Simulation summary

BaLaAgS3 [Cmcm], +3% uniaxial strain along [001]
functional: DD-RSH-CAM
calculated band gap: 3.17 eV

NbRhGe [F-43m], +0.5% uniaxial strain along [110]
functional: revM11
calculated band gap: 5.83 eV

YScO₃ (yttrium scandate) [P2₁/m, monoclinic], same cell size and shape as LaScO₃
functional: evGW0@r2SCAN
calculated band gap: 5.11 eV
expt.: YScO3 (amorphous): band gap = 6.0 eV (film)

hafnium tin oxide (HfSnO₄) [C2/c, monoclinic]
functional: DD-r2SCANH
calculated band gap: 5.85 eV

Ti-V-W compound TiVW [I4mm, tetragonal]
functional: DFT-HSE06
calculated band gap: 0.00 eV

CaSb₂S₃O [Cm, monoclinic]
functional: DFT-HSE06
calculated band gap: 2.20 eV

LaAuZnP2 [P3m1], on the lattice of LaAuZnAs2
functional: DFT-HSE06
remark: doubtful
calculated band gap: 0.26 eV

Ir₂GeSb [Pmc2₁, orthorhombic]
functional: HISS+SOC
calculated band gap: 0.00 eV

RuZnGa2 [P4/mmm]
functional: HSEsol+SOC
calculated band gap: 0.00 eV

InAl₂P₂As [I4̄m2, tetragonal], biaxially strained by -4.5% in the (110) plane
functional: SG4
calculated band gap: 0.91 eV

indium bismuth oxide (InBiO₄) [Cmmm, orthorhombic], biaxially strained by +1.5% in the (001) plane
functional: HISS
calculated band gap: 2.07 eV

monoclinic As2Se3 [P21/c]
functional: MN15-L
remark: doubtful: the k-points may have missed a band edge, or a crossing of bands
calculated band gap: 1.87 eV
expt.: band gap = 1.8 eV